Computed values

formula & symmetry & system & method & result \\
\hline
CaAuGa6 & P4/mmm, No. 123 & - & DFT-r2SCAN & density of states within about 0.4 eV of the Fermi level 0.268 states/eV per atom \\
Cs3FeBr5 & I4/mcm, No. 140 & bismuth atom occupying an iron lattice site, substituted fraction x = 1/4 & B1WC & calculated gap between filled and empty levels 1.864 eV; net spin moment of the cell 13 μB; largest spin moment on one atom 3.541 μB \\